{"compound": "Ir2PdZn4", "space_group": "I4/mmm", "system": "substitutional Pt on the Pd site (PtPd), 1 in 4", "method": "r2SCAN+SOC", "density of states within about 0.4 eV of the Fermi level [states/eV per atom]": 0.244}
{"compound": "BaAu6Si8", "space_group": "R-3", "system": "neutral native Si interstitial (Si_{i}), 30-atom cell", "method": "r2SCAN", "density of states within about 0.4 eV of the Fermi level [states/eV per atom]": 0.295}
{"compound": "CsCl-type RhIn", "space_group": "Pm-3m", "method": "r2SCAN", "density of states within about 0.4 eV of the Fermi level [states/eV per atom]": 0.450}
{"compound": "LaPd4Ga", "space_group": "Cmmm", "system": "substitutional In on the Ga site (InGa), 1 in 6", "method": "r2SCAN+SOC", "density of states within about 0.4 eV of the Fermi level [states/eV per atom]": 0.338}
{"compound": "BaMgPt2In", "space_group": "I-4m2", "system": "Ni substituting for Pt, 25% Ni", "method": "SOGGA", "density of states within about 0.4 eV of the Fermi level [states/eV per atom]": 0.530}
{"compound": "Au3Ag7Sn", "space_group": "P3m1", "method": "TM", "density of states within about 0.4 eV of the Fermi level [states/eV per atom]": 0.293}
{"compound": "LaNi4Zn8", "space_group": "C2/m", "system": "substitutional Mg on the Zn site (MgZn) (10-fold site), 1 in 16", "method": "r2SCAN+SOC", "density of states within about 0.4 eV of the Fermi level [states/eV per atom]": 0.540}
{"compound": "TiAu2Sn", "space_group": "P4/mmm", "system": "neutral Sn vacancy, 32-atom cell", "method": "OFR2", "density of states within about 0.4 eV of the Fermi level [states/eV per atom]": 0.827}
{"compound": "Zr5Ti3Pd2Au2", "space_group": "Imm2", "method": "r2SCAN", "density of states within about 0.4 eV of the Fermi level [states/eV per atom]": 0.681, "shear modulus (Hill average) [GPa]": 38.45, "Young's modulus (Hill average) [GPa]": 105.1, "energy of mixing from Zr4PdAu and Ti4PdAu in the P4/mmm structure [meV/atom]": 36.43, "Poisson's ratio (Hill average)": 0.367, "longitudinal speed of sound in a polycrystal [km/s]": 4.583}
{"compound": "SnGeSi4", "space_group": "P3m1", "system": "substitutional In on the Ge site (InGe) (next to 1 Ge and 3 Si), 1 in 6", "method": "HSE06", "density of states within about 0.4 eV of the Fermi level [states/eV per atom]": 0.072}
{"compound": "MoSi", "space_group": "P4/nmm", "system": "neutral vacant Si site (VSi), 32-atom cell", "method": "PBEsol", "density of states within about 0.4 eV of the Fermi level [states/eV per atom]": 0.398}
{"compound": "InB4Sb5", "space_group": "Cm", "system": "neutral vacant Sb site (VSb) (next to 2 B), 30-atom cell", "method": "r2SCAN", "density of states within about 0.4 eV of the Fermi level [states/eV per atom]": 0.136}
{"compound": "Na3B20", "space_group": "Cmmm", "system": "neutral vacant B site (VB) (site 2 of 6), 46-atom cell", "method": "PBEsol", "density of states within about 0.4 eV of the Fermi level [states/eV per atom]": 0.071}
{"compound": "In3Se2S2", "space_group": "R3m", "system": "neutral In interstitial, 28-atom cell", "method": "r2SCAN", "density of states within about 0.4 eV of the Fermi level [states/eV per atom]": 0.168}
{"compound": "Hf2TiNbSi8", "space_group": "C222", "system": "substitutional Ta on the Hf site (TaHf), 1 in 8", "method": "PBEsol", "density of states within about 0.4 eV of the Fermi level [states/eV per atom]": 0.257}
{"compound": "Ca2Ga7Ge", "space_group": "P-4m2", "method": "LDA", "density of states within about 0.4 eV of the Fermi level [states/eV per atom]": 0.284}